fluorinated monoclinic HfO2(001), with 7.6 bridging F per nm², surface Hf atom (bonded to 4 O and 2 F, and to N of the adsorbate; 0.9 Å below the adsorbate-free surface's top heavy atom) beside reacted trisilylamine (split into H6NSi2 (on Hf) and SiH3 (on O)), coverage 0.95 per nm²
functional: HSE06 ΔSCF on r2SCAN+rVV10 geometries
remark: its lab check passed, but had no case like this; one of several forms of this termination; the surface is metastable, as it has a lower form; its calibration, in a metal, may not carry over; other products may be lower; less sure for a transition metal in a compound
Hf 4f7/2 BE (vs. E_vac of the adsorbate-free surface, one-point calibration to experiment): 22.88 eV